First-principles data

Q: What does DFT-LDA give for trigonal AgNb₂Te₄ (P3m1)?
A: The average DOS within approximately ±0.2 eV of the Fermi level is 0.643 states/eV per atom.